When the reaction Ni(dmap)2* → Ni(CH3N(CH3)CH2C(CH3)O)(dmap)* + H* on Ni/Si-terminated NiSi(111) (dmap: 1-dimethylamino-2-propoxide) is calculated with RPBE//rev-vdW-DF2, the activation barrier from the adsorbed reactant is 0.77 eV and the energy of the transition state relative to the gas-phase reactant is 0.37 eV.